We ran LDA + Landauer transport on Mn substituting for Al at the (211) twin boundary in θ-CuAl2 (areal solute density 2.71 atoms/nm²) (remark: the same calculation in r2SCAN missed its lab check on pure metals' clean boundaries; may include another fault beside the boundary; what a magnetic solute adds depends strongly on the functional; may not be converged) and found that its specific resistance of one spin channel alone (spin up) is 2.35 fΩ m² and its specific resistance of one spin channel alone (spin down) is 2.04 fΩ m².
We ran RPBE on the fcc Cu(111) / Pmmn Cu3Al(100) junction (bottom → top, 4:1 surface cells, ε_max = 1.1%, close-packed rows ∥) (remark: the same calculation in r2SCAN missed its lab check; an idealized interface) and found that its work of adhesion (between the lower Cu and the upper Cu3Al) is 2.24 J/m².
When an O atom (bonded to 2 In and 2 Zn; 3.65 Å from the defect) at an O vacancy (charge +2; the missing O was bonded to 3 In and 1 Zn; nearest metals In at 2.4 Å, In at 2.5 Å, In at 2.6 Å, Zn at 2.8 Å and In at 3.5 Å) in amorphous oxide with a metal composition of In:Ga:Zn = 3:1:2 is calculated with DFT-r2SCAN (remark: not checked against measurements; a learned potential made the glass; without the cell's charged background, about 0.2 eV higher per unit of positive charge; with the core hole its sign may differ), the initial-state O 1s binding-energy shift (relative to its element's mean in the defect-free film) is 0.27 eV and the initial-state O 1s binding-energy shift (relative to the same atom without the defect) is -0.09 eV.
We ran optB88-vdW//rev-vdW-DF2 on Al(CH3)2Cl2* + ScCl2* -> Al(CH3)Cl2* + Sc(CH3)Cl2* on Al/Sc-terminated Al3Sc (111) (remark: the same calculation in rev-vdW-DF2 missed its lab check; the saddle is only one stage's, and another may be higher; DFT didn't follow the whole path) and found that its activation barrier from the separately adsorbed reactants is 0.92 eV.
When Mo(110) with adsorbed cyclo-C(CHCH)CHCHCHCH is calculated with RPBE//rev-vdW-DF2 (remark: the same calculation in rev-vdW-DF2 missed its lab check), the formation energy (against CH4(g) and H2(g)) is 7.40 eV.
We ran r2SCAN ΔSCF on r2SCAN+rVV10 geometries on a surface Al atom (bonded to 6 Ru and Al, and to F of the adsorbate; 0.2 Å above the adsorbate-free surface's top heavy atom; one of 2 alike) beside intact adsorbed MoF6 on bare RuAl(110) (coverage 1.00 per nm²) (remark: its lab check passed, but had no case like this; partly dissociated, with a bond stretched by over 18%; its calibration, in a metal, may not carry over; at best metastable, as a reacted form is lower) and found that its core-level Al 2p3/2 binding energy (from the Fermi level, calibrated to one measured line) is 72.35 eV.
We ran CCSD(T)//ωB97X-D3(BJ) on the gas-phase dissociation phenol → C6H5O (SMILES Oc1[c]cccc1) + H (remark: not checked against measurements) and found that its bond dissociation energy at 0 K is 4.82 eV.
When H2 adsorbed on amorphous Ta2O5 at a coverage of 4.7 OH/nm² after conversion of one O-H* site to O-Ru(EtCp)* by Ru(EtCp)₂ with release of EtCpH (cell footprint 1.27 nm²) is calculated with transition-state theory on ωB97M-V//r2SCAN+rVV10 (remark: not checked against measurements; one patch of a glass that a learned potential made; the adsorbed molecule has a nearly broken bond; the slab has a lower form), the Arrhenius activation energy of molecular desorption (250 °C) is 0.46 eV, the log10 of the rate constant of molecular desorption in s⁻¹ (150 °C) is 10.0, the log10 of the rate constant of molecular desorption in s⁻¹ (250 °C) is 11.1, the log10 of the rate constant of molecular desorption in s⁻¹ (350 °C) is 11.8 and the log10 of the rate constant of molecular desorption in s⁻¹ (450 °C) is 12.3.
We ran DFT-r2SCAN on the impurity-diffusion jump of one cobalt atom into a neighboring iridium vacancy in Ir (iridium) (No. 225) (hop length 2.72 Å, hop vector (0, 0.5, 0.5) in units of the lattice vectors a, b, c) (remark: not checked against measurements; the saddle point is unconfirmed) and found that its energy barrier is 1.19 eV.
We ran PBEsol on r2SCAN+rVV10 geometries on a free-standing (011) slab of monoclinic (P21/c) ZrO2 with 8 cation layers (each surface carrying 3 added HF per 38 Å²) (remark: not checked against measurements; sensitive to the arrangement of H) and found that its magnitude of the difference between its faces' vacuum levels is 0.00 eV.
When a surface C atom (bonded to 4 Si; 0.6 Å below the surface's top heavy atom; one of 12 alike) of 4H-SiC(0001) with a full monolayer of hydrogen atop the surface silicon atoms is calculated with r2SCAN+rVV10, the shortest bond length C-Si is 1.88 Å and the longest bond length C-Si is 1.89 Å.
We ran DFT-r2SCAN on oxygen vacancy (V_O) in low-density amorphous InGaZnO4 (ρ = 4.75 g/cm³) (N = 168 atoms, sample 3, EF − E_CBM = 0, with respect to ½O2) (remark: a learned potential made the glass; not checked against measurements) and found that its lowest formation energy plus long-range migration barrier (charge +2) is 4.02 eV.